First-principles data

Calculations on the point defect Ir(Zn) in zincblende zinc telluride with r2SCAN+rVV10 yield a shortest Ir–Te bond length, q = +2 of 2.57 Å, a displacement of Ir from the lattice site in charge state +2 of 0.00 Å, a shortest Ir–Te bond length, q = -1 of 2.59 Å, a displacement of Ir from the lattice site in charge state -1 of 0.25 Å, a shortest Ir–Te bond length, q = -2 of 2.56 Å and a displacement of Ir from the lattice site in charge state -2 of 0.15 Å.